r2SCAN meta-GGA gives the hydrogen interstitial (H_i) in the vicinity of the SiO$_{2}$–4H-SiC(11$\bar{2}$0) interface (1.5 Å from interface 1 inside 4H-SiC, 1 C + 1 Si bonds in charge state +1, 2 Si bonds in charge state -1) (remark: one site in one model; the same calculation in HSE06 missed its lab check) an ε(+1/-1) − E$_{VBM}$, 4H-SiC of 1.59 eV.